Computed values

Task: estimate the r2SCAN result for orthorhombic InVO4 (Pnc2, No. 30).
Answer: heat of formation -2.22 eV atom⁻¹

Q: What does r2SCAN give for rhombohedral Ag7Nb(SO4)6 (R-3, No. 148)?
A: The heat of formation is -1.26 eV atom⁻¹.

Task: estimate the r2SCAN result for rhombohedral Ba2ScTaS6 (R-3m, No. 166).
Answer: heat of formation -1.95 eV atom⁻¹

Task: estimate the r²SCAN+rVV10 result for monoclinic Ba2SrGa2As4 (C2/m, No. 12).
Answer: heat of formation -1.06 eV atom⁻¹

Q: What does r2SCAN give for rhombohedral ZnMnS2 (R3m, No. 160)?
A: The heat of formation is -1.03 eV atom⁻¹.

Task: estimate the r²SCAN+rVV10 result for monoclinic CsRb2BP2 (C2/c, No. 15).
Answer: heat of formation -0.56 eV atom⁻¹

Task: estimate the r²SCAN+rVV10 result for monoclinic Ge2SiSe4 (P21/c, No. 14).
Answer: heat of formation -0.32 eV atom⁻¹

Q: What does r²SCAN+U give for La2MnFeO6 (P-1)?
A: The heat of formation is -2.88 eV atom⁻¹.

Q: What does r²SCAN+rVV10 give for cubic Fr2LaAgBr6 (Fm-3m, No. 225)?
A: The heat of formation is -1.82 eV atom⁻¹.

Q: What does r²SCAN+U give for tetragonal Sr2CoTiO6 (P4/mmm, No. 123)?
A: The heat of formation is -2.65 eV atom⁻¹.

Q: What does r2SCAN give for tetragonal Sr2CuRhO6 (I4/m, No. 87)?
A: The heat of formation is -1.73 eV atom⁻¹.

Q: What does r2SCAN give for orthorhombic YBO3 (Cmcm, No. 63)?
A: The heat of formation is -3.31 eV atom⁻¹.

Task: estimate the r2SCAN result for rhombohedral Sc4RhGa2Al (R-3m, No. 166).
Answer: heat of formation -0.68 eV atom⁻¹

Task: estimate the r²SCAN+U result for triclinic Ca2CoIrO6 (P-1, No. 2).
Answer: heat of formation -2.02 eV atom⁻¹

Q: What does r2SCAN give for rhombohedral Ta12Cr (R-3m, No. 166)?
A: The heat of formation is 0.09 eV atom⁻¹.

Q: What does r2SCAN give for ScNiRhPt (Pmmm)?
A: The heat of formation is -0.76 eV atom⁻¹.